lanthanum oxide chloride (space group No. 129) by GGA-PBEsol => calculated E_gap 4.0 eV